perovskite-structured PbTiO$_3$, (110)-oriented film under -2% biaxial strain, space group Pm, pseudocubic axes with a ≤ b by PBEsol on r2SCAN+rVV10 geometries (remark: not checked against measurements) => mean Z*$_{aa}$(Pb) 3.78 e, average Born effective charge of Pb along the b axis 3.59 e, mean Born effective charge Z*$_{cc}$ of Pb 3.79 e, mean Z*$_{aa}$(Ti) 6.31 e, average Born effective charge of Ti along the b axis 5.57 e, mean Born effective charge Z*$_{cc}$ of Ti 6.30 e